With mBEEF, we obtain for CrIr₅ (Amm2, no. 38) a DOS within ~0.4 eV of E_F of 0.897 states/eV per atom.
With DFT (LDA), we obtain for Mo3VS3Se5 (P3m1) a DOS within ~0.4 eV of E_F of 0.270 states/eV per atom, a spin polarisation of the electronic states near the Fermi level of -2.52 % and a maximum local spin moment of 0.263 μB.
In the lab, FePd3 (Pm-3m) shows an ordered moment of 3.1 μB (Cu3Au type, for Fe, atomically ordered, neutron diffraction). With LDA (VWN), we obtain for L12 FePd₃ a DOS within ~0.4 eV of E_F of 1.116 states/eV per atom, a spin polarisation of the electronic states near the Fermi level of -51.13 % and a maximum local spin moment of 3.260 μB.
With r2SCAN+rVV10, we obtain for LaVNiP2 (I-4m2) a DOS within ~0.4 eV of E_F of 0.427 states/eV per atom, a spin polarisation of the electronic states near the Fermi level of 34.78 % and a maximum local spin moment of 1.504 μB.
With DFT-PBEsol, we obtain for zirconium on the hafnium site (Zr_Hf) in ScHfCoZn (P4mm, no. 99) (25% Zr) a DOS within ~0.4 eV of E_F of 0.777 states/eV per atom and a spin polarisation of the electronic states near the Fermi level of -2.77 %.
Calculations on a neutral O interstitial in Y5InGa2 (I4/mcm) (32-atom cell) with DFT-HSE06 yield a DOS within ~0.4 eV of E_F of 0.531 states/eV per atom.
Calculations on neutral sulfur on the selenium site (S_Se) (site 1 of 4) in NbWS₂Se₂ (Cm, no. 8) (24-atom cell) with rVV10 yield a DOS within ~0.4 eV of E_F of 0.478 states/eV per atom.
Calculations on TiRhAs (Pnma, no. 62) with rSCAN (remark: doubtful: the average over energy may be far from the value at the Fermi level itself, and can even change the other way) yield a DOS within ~0.4 eV of E_F of 0.416 states/eV per atom.